Calculated properties

Q: What does PBEsol give for monoclinic In₄PdNi₃Sr₄ [Pm] (ε_biax = -2% in the (010) plane)?
A: The density of states within about 0.4 eV of the Fermi level is 0.633 states/eV per atom and the mean in-plane stress, positive in tension is -1.644 GPa.

Q: What does HSE06 give for tetragonal Ag₃Ba₂YO₆ [P4/mmm] (remark: doubtful)?
A: The density of states within about 0.4 eV of the Fermi level is 0.085 states/eV per atom.